Computed values

Crystal	Symmetry	System	Theory	κ_L,avg (300 K, isotopically pure, BTE, HSE06) [W m-1 K-1]	τ_4ph⁻¹/τ_tot⁻¹ for heat-carrying phonons at T = 300 K (HSE06, Boltzmann equation) [%]	Mean free path above which phonons carry half of the heat at 300 K (Boltzmann transport, HSE06) [nm]
Ag2BeSiS4	I-42m	temperature: 300	hybrid DFT (HSE06)	2.58	22.8	9.1